PBE predicts that GdCrAlB6 (space group Imm2) has a ΔEf of -0.4 eV atom⁻¹.

r2SCAN+U gives BeCoSiO4 (space group I-4, #82) a ΔEf of -2.5 eV atom⁻¹.